Simulation summary

We ran r²SCAN+rVV10 on an AuMgTe2(10-11) slab [P-3m1, No. 164] (remark: perhaps lowered by a distortion) and found that its surface energy is 0.22 J m-2.